HSE06-D3(BJ)//r²SCAN+rVV10 gives MoO2Cl2 adsorbed on chlorinated monoclinic HfO2(-111), with 2.3 terminal Cl and 6.9 bridging Cl per nm² (1.31 nm² cell) (remark: not checked against measurements; includes the strain of a crowded layer) an E_ads of the molecule (negative = bound) of -0.66 eV.